{"compound": "In3PtPd2", "space_group": "#164", "method": "HSE", "incompressibility [GPa]": 137}
{"compound": "W2AlC2", "space_group": "#71", "method": "GGA-PBEsol", "incompressibility [GPa]": 259}
{"compound": "HgCdMgS3", "space_group": "#8", "method": "PET-MAD-S 1.6+D3(BJ) (machine-learned potential)", "incompressibility [GPa]": 60}
{"compound": "In3P2As", "space_group": "#119", "method": "GGA-PBEsol", "incompressibility [GPa]": 63}
{"compound": "GaZnBa", "space_group": "#44", "method": "GGA-PBEsol", "incompressibility [GPa]": 32}
{"compound": "BiIr4Hf4Sb3", "space_group": "#215", "method": "MACE-MPA-0 (machine-learned potential)", "incompressibility [GPa]": 166}
{"compound": "Ge3Si2C", "space_group": "#119", "method": "GFN1-xTB (tight binding)", "incompressibility [GPa]": 95}
{"compound": "MoNb2W3", "space_group": "P4/mmm", "method": "PET-MAD-S 1.6 (machine-learned potential)", "incompressibility [GPa]": 178}